Calculations on N substituting for O (4-fold site) in CaBi2SnO6 [R3] (1 in 18) with r2SCAN meta-GGA yield a net spin moment of the cell of 1 μB and a largest spin moment on one atom of 0.637 μB. With r2SCAN+rVV10, we obtain for an orthorhombic SrMgH4(010) slab [Cmc21, orthorhombic] (thickness t = 13.3 Å) a computed smallest direct gap of 3.579 eV. With GGA-PBEsol, we obtain for a trigonal BaMgZn2Ga2(11-20) slab [P-3m1, trigonal] (thickness t = 4.4 Å) a density of states within about 0.2 eV of the Fermi level of 0.509 states/eV per atom. With r2SCAN meta-GGA, we obtain for a tetragonal Zr2Ta2Rh(110) slab [I4/mmm, tetragonal] (thickness t = 7.0 Å) a surface energy of 2.1 J/m². With BEEF-vdW, we obtain for tungsten replacing magnesium (3-fold site) in hexagonal Mg3BN3 (substitution level 1/24) (remark: doubtful: it includes the strain energy of another functional's geometry) a substitution energy of 5.0 eV. Calculations on the neutral tungsten vacancy in monoclinic TaWO4 [Cm, monoclinic] (36-atom supercell, elemental reference states) with rVV10 yield a formation energy of 3.5 eV. With GGA-PBEsol, we obtain for arsenic replacing silicon (site 6 of 8) in rhombohedral Mo2Co2Ni3Si8 [R3m, rhombohedral] (substitution level 1/24) a density of states within about 0.4 eV of the Fermi level of 0.460 states/eV per atom. With HSE06 hybrid DFT, we obtain for Sb substituting for Ni in Ni2GeO4 [Fd-3m] (1 in 8) (remark: doubtful: the moment doesn't fit the electron count, so bands are partly filled on this k-mesh) a computed widest gap near the Fermi level of 1.864 eV, a computed gap between filled and empty levels of 0.000 eV, a net spin moment of the cell of 13.25 μB and a largest spin moment on one atom of 1.687 μB. Calculations on hexagonal SrPtGa [P63/mmc, hexagonal] with r2SCAN-L yield a density of states within about 0.4 eV of the Fermi level of 0.584 states/eV per atom. With DFT-LDA, we obtain for orthorhombic Zn2PbTe4 [Fmm2, orthorhombic] a density of states within about 0.4 eV of the Fermi level of 0.344 states/eV per atom. Calculations on phosphorus replacing nitrogen (site 1 of 3) in triclinic NaC4N3 [P-1, triclinic] (substitution level 1/18) with GGA-PBEsol (remark: doubtful: the cell isn't fully relaxed) yield a substitution energy of 1.7 eV. Calculations on the (100) surface of TaFeSi [Pnma] (6.1 Å film) with DFT-LDA (remark: doubtful: it includes the strain energy of another functional's geometry) yield a surface energy of 4.0 J/m². With TASK, we obtain for a monoclinic Mo2Rh2Pt5(001) slab [C2/m, monoclinic] (thickness t = 15.6 Å) a work function of 4.7 eV. As measured, ZrSe3 (P21/m) has an optical gap of 1.25 eV (ZrSe3 type). Calculations on monoclinic ZrSe3 [P21/m, monoclinic] with GFN1-xTB (tight binding) yield a computed band gap of 0.7 eV. Calculations on gallium replacing cadmium in orthorhombic CsGdCdSe3 [Cmcm, orthorhombic] (substitution level 1/6) with r2SCAN meta-GGA (remark: doubtful) yield a net spin moment of the cell of 42 μB and a largest spin moment on one atom of 6.994 μB. With optB88-vdW, we obtain for an orthorhombic Rh3In(001) slab [Pmmn, orthorhombic] (thickness t = 9.5 Å) a work function of 4.6 eV. Calculations on a tetragonal ScCoFeGe2(100) slab [I-4m2, tetragonal] (thickness t = 3.9 Å) with GGA-PBEsol yield a density of states within about 0.2 eV of the Fermi level of 0.796 states/eV per atom, a spin polarisation near the Fermi level of -12.97 % and a largest spin moment on one atom of 1.850 μB. Calculations on a neutral C interstitial in In4Bi3 [R-3] (28-atom cell, In-rich) with GGA-PBEsol yield a formation energy of 3.0 eV. Calculations on monoclinic TiVS3 [P21/m, monoclinic] with PBEsol+DMFT yield a computed band gap of 0.0 eV. Calculations on rhombohedral In3Bi3Se7S [R3m, rhombohedral] with r2SCAN meta-GGA yield a density of states within about 0.4 eV of the Fermi level of 0.240 states/eV per atom and an energy of mixing from In3Bi3Se8 and In3Bi3S8 in the R-3m structure of 2.103 meV/atom. Calculations on germanium replacing boron in rhombohedral RbZn2BO3Cl2 [R32, rhombohedral] (substitution level 1/4) with WC yield a net spin moment of the cell of 1 μB and a largest spin moment on one atom of 0.171 μB. With DFT-LDA, we obtain for a tetragonal MgLaPdSi2(100) slab [I-4m2, tetragonal] (thickness t = 10.4 Å) (remark: doubtful: it includes the strain energy of another functional's geometry) a surface energy of 1.6 J/m². Calculations on antimony replacing beryllium in zinc-blende BeS [F-43m, cubic] (substitution level 1/16) with TPSS (remark: doubtful: the moment doesn't fit the electron count, so bands are partly filled on this k-mesh) yield a net spin moment of the cell of 0.778 μB and a largest spin moment on one atom of 0.148 μB. Calculations on a thin (100)-oriented layer of BaCuGe3 (about 9 Å thick, orientation given in the ordered crystal's axes, with gold in place of the outermost copper) with GGA-PBEsol yield a work function of 3.7 eV.